{"formula": "KScO2", "sg": "P4/nmm", "xc": "r2SCAN meta-GGA", "volume per atom [A^3/atom]": 16.6}
{"formula": "ZrVAl2", "sg": "P4/mmm", "xc": "r2SCAN meta-GGA", "average DOS within approximately ±0.2 eV of the Fermi level [states/eV per atom]": 0.616, "unscreened plasma energy averaged over polarisation directions [eV]": 4.633, "free-carrier plasma energy in the ab plane [eV]": 4.663, "c-axis Drude plasma frequency [eV]": 4.572, "ρ_0λ averaged over transport directions [10⁻¹⁶ Ω m²]": 12.27, "basal-plane ρλ [10⁻¹⁶ Ω m²]": 11.86}
{"formula": "Ta3In", "sg": "Pm-3n", "xc": "PET-OMat-S (machine-learned potential)", "lowest Γ-point phonon frequency excluding acoustic modes (imaginary reported as negative) [cm⁻¹]": 66.09}
{"formula": "Sc2AlN3", "sg": "Immm", "case": "2.5 GPa", "xc": "GW (G0W0 from HSE06)", "calculated direct band gap [eV]": 3.150}
{"formula": "Pd3Pt3Ag2", "sg": "P2/m", "xc": "PET-OMAD-S (machine-learned potential)", "VRH shear modulus G [GPa]": 57.11, "E_Hill [GPa]": 156.1, "highest zone-center phonon frequency of the computed cell [cm⁻¹]": 221.3, "excess enthalpy over a mechanical mixture of R-3m Pt3Ag and R-3m Pd3Ag [meV per atom]": -20.18, "Poisson's ratio (Voigt–Reuss–Hill average)": 0.367, "polycrystalline longitudinal sound velocity [km s⁻¹]": 4.201}
{"formula": "KCN", "sg": "Pmmn", "case": "+2.25% shear deformation between [001] and [100]", "xc": "PET-OMat-S+D3(BJ) (machine-learned potential)", "strain energy [meV per atom]": 0.291, "shear stress [GPa]": 0.144}
{"formula": "GaAl2AsSb2", "sg": "P3m1", "xc": "HSE06 hybrid DFT", "calculated E_g [eV]": 0.44}
{"formula": "BaNiO3", "sg": "P63mc", "case": "+2% biaxial strain in the (0001) plane", "xc": "HSE06 hybrid DFT", "calculated E_g [eV]": 3.17}
{"formula": "BaCu2GeS3Se", "sg": "P1", "case": "ε_biax = -1% in the (100) plane", "xc": "r2SCAN meta-GGA", "first-shell S bond distance (max.) [Å]": 2.564, "relative change in the (100) interplanar spacing [%]": 0.876}
{"formula": "Ag5BrI4", "sg": "I4/mmm", "case": "ε_biax = +1% in the (110) plane", "xc": "GFN1-xTB (tight binding)", "strain energy [meV per atom]": 1.739, "average in-plane stress (tensile positive) [GPa]": 0.965}
{"formula": "GePTe3", "sg": "R-3", "xc": "rVV10", "lowest Γ-point phonon frequency excluding acoustic modes (imaginary reported as negative) [cm⁻¹]": 36.34}
{"formula": "HfRh2Ga", "sg": "I4/mmm", "xc": "mBEEF", "volume per atom [A^3/atom]": 15.0}
{"formula": "Cd2GeSiAs2P2", "sg": "C2", "xc": "TASK", "m_e* [m_e]": 0.23}
{"formula": "Ti3Ir2NiGa2Al", "sg": "Amm2", "xc": "DFT (PBEsol)", "remark": "without LO-TO splitting", "maximum zone-center phonon frequency (no LO-TO splitting) [cm⁻¹]": 360}
{"formula": "Sr2NbO4", "sg": "I4/mmm", "case": "20 GPa", "xc": "r2SCAN meta-GGA", "volume per atom [A^3/atom]": 13.1}
{"formula": "HfRhP", "sg": "P-62m", "case": "keeping the TaRhP lattice", "xc": "WC", "calculated E_g [eV]": 0.00}